Task: estimate the PBE+D3 result for the (100) surface of AlNO4 in P21 (11.6 Å film).
Answer: electron affinity 5.7 eV

Task: estimate the PBE result for a nanosheet of orthorhombic CrGaS2Br2 in Pmm2 (2 layers) (remark: doubtful).
Answer: electron affinity 5.6 eV

Task: estimate the PBE+D3(BJ) result for a nanosheet of trigonal ZrSSe in P3m1 (1 layer).
Answer: electron affinity 5.2 eV

Q: What does HSE06@PBE give for a nanosheet of monoclinic Bi3SbTe6 in Cm (1 layer)?
A: The electron affinity is 4.1 eV.

Q: What does PBEsol give for a (11-20) slab of trigonal Hg2SeTe in P3m1 (11.2 Å film)?
A: The electron affinity is 4.6 eV.

Task: estimate the vdW-DF result for a (11-20) slab of rhombohedral In3Ga2PAs4 in R3m (4.2 Å film).
Answer: electron affinity 3.6 eV

Q: What does r2SCAN+rVV10 give for a nanosheet of SbGaSe2Te (remark: doubtful)?
A: The electron affinity is 4.3 eV.

Task: estimate the HSE06 result for a (10-10) slab of wurtzite indium antimonide (12.0 Å film).
Answer: electron affinity 3.7 eV
Measurements on InSb (cubic, F-43m) find an electron affinity of 4.59 eV.

Task: estimate the LDA result for a (11-20) slab of trigonal ScInAl2N4 in P3m1 (6.6 Å film).
Answer: electron affinity 3.7 eV

Task: estimate the PBE+D3(BJ) result for a nanosheet of 1T-tin disulfide (1 layer).
Answer: electron affinity 5.2 eV
As measured, SnS2 (P-3m1) has an electron affinity of 4.24 eV.

Q: What does HSE06@PBE give for a (11-20) slab of rhombohedral GaAlO3 in R3c (9.8 Å film)?
A: The electron affinity is 4.4 eV.

Q: What does r2SCAN+D3(BJ) give for a sheet of Janus SnSSe in P3m1 (2 layers) (remark: doubtful)?
A: The electron affinity is 5.1 eV.

Q: What does PBE give for the (11-20) surface of CuAlNCl in P3m1 (8.1 Å film)?
A: The electron affinity is 3.9 eV.

Task: estimate the r2SCAN+D3(BJ) result for a (11-20) slab of rhombohedral InAlPSb in R3m (8.5 Å film).
Answer: electron affinity 3.9 eV

Q: What does MS2 give for a (010) slab of monoclinic Ga4PAs3 in Cm (4.0 Å film)?
A: The electron affinity is 3.7 eV.

Task: estimate the PBEsol result for the (110) surface of cubic BAs in F-43m (10.2 Å film).
Answer: electron affinity 4.8 eV